Calculated properties

Formula; Symmetry; Functional; Remark; E_mix (ref. NaCN and NaCP, both Pmmn) [meV atom⁻¹]
orthorhombic C2NNa2P; Pmm2; r2SCAN meta-GGA; doubtful: the cell and its end members may not have kept one structure; 77.92